Calculated properties

DFT (PBE) run on rhombohedral CoAg₂Al₂ (R3̄m), ISPIN = 1 finished: density of states within about 0.4 eV of the Fermi energy = 0.588 states/eV per atom, total energy with respect to the ferromagnetically initialised solution = 17.97 meV per Co atom
DFT (PBE) run on tetragonal ScGa₂AlN₄ (P4mm) finished: directionally averaged hole effective mass (harmonic mean) = 0.319 m₀
DFT (PBE) run on Ti2GaAl (P4/mmm), +4.5% uniaxial strain along [110] finished: cell volume per atom = 16 Å³/atom
PET-OMat-S (machine-learned potential) run on orthorhombic HfPtSi₂ (Pmc2₁), (010) in-plane biaxial strain of -1.2% finished: E_strain = 2.603 meV atom⁻¹, mean in-plane stress (negative in compression) = -2.182 GPa
DFT (PBEsol) run on trigonal CaMn₂PAs (P3m1) finished: net magnetization = 0.0 Bohr magnetons per atom
DFT (PBEsol) run on orthorhombic Ag₂S (Cmcm), biaxially strained by -1.5% in the (001) plane, cell otherwise fixed finished: E_strain = 5.155 meV atom⁻¹, mean in-plane stress (negative in compression) = -2.650 GPa
DFT (PBE) run on rhombohedral Li₂ClBr (R3̄m), sheared by +1.5% between the [11̄00] and [0001] axes finished: average nearest-neighbour interatomic distance = 2.623 angstrom, shortest bond length from Cl to its first coordination sphere = 2.598 angstrom, maximum distance from Cl to its first-shell neighbors = 2.632 angstrom
DFT (PBE) run on rhombohedral LiPO₂ (R3̄m) (remark: without LO-TO splitting) finished: highest phonon wavenumber at q = 0 (without LO–TO splitting) = 537 1/cm
HSE03 run on cuprite-type Ag₂O (Pn3̄m) finished: calculated minimum direct band gap = 1.065 eV [experimental value: band gap = 1.2 eV]
PET-OMAD-S (machine-learned potential) run on hexagonal LiNa₂CuSe₂ (P6̄m2) finished: formation energy = -0.8 eV per atom
PW91 run on TlPbI3 (Pm-3m), at 2 GPa finished: conduction-band effective mass = 0.12 m₀
r2SCAN meta-GGA run on rhombohedral ReSTe (R3m) finished: density of states within about 0.2 eV of the Fermi energy = 0.724 states/eV per atom, ⟨vF⟩ = 3.310 10⁵ m/s